Computed values

Within r2SCAN+rVV10, the (310) surface plane of tetragonal BaIn2Te4 in I422 is found to have a specific surface energy of 0.5 J m-2.
The (010) surface plane of triclinic Cu19Sn16 in P1 was studied in DFT-r2SCAN, where its specific surface energy equals 0.9 J m-2.
Within r2SCAN+rVV10, the (112) surface of Ag5SbS4 in Cmc21 is found to have a specific surface energy of 0.5 J m-2.
Within r2SCAN+rVV10, the (102) surface plane of tetragonal Sc3Ni2Ir in P4/mmm (spin polarisation off) is found to have a specific surface energy of 2.0 J m-2.
Within r2SCAN+rVV10, the (01-12) surface of Ca4CoO6 in R-3c is found to have a specific surface energy of 1.4 J m-2.
The (105) surface plane of orthorhombic CaPtGe2 in Immm was studied in DFT-r2SCAN, where its specific surface energy equals 0.9 J m-2.
The (100) surface plane of orthorhombic Ag4Bi2O5 in Pnna was studied in DFT-r2SCAN, where its specific surface energy equals 0.5 J m-2.
Within DFT-r2SCAN, the (100) surface plane of cubic Ti4Sb3 in I-43d is found to have a specific surface energy of 1.1 J m-2.
The (001) surface of Ni9GaB8 in Cmcm (no spin) was studied in DFT-r2SCAN, where its specific surface energy equals 2.1 J m-2.
Within r2SCAN+rVV10, the (001) surface plane of orthorhombic Bi3GeSe6 in Cmc21 is found to have a specific surface energy of 0.3 J m-2.
The (130) surface plane of orthorhombic HgZn2Se3 in Imm2 was studied in DFT-r2SCAN, where its specific surface energy equals 0.4 J m-2.
Within DFT-r2SCAN, the (201) surface of BaBiBS4 in C2/m is found to have a specific surface energy of 0.2 J m-2.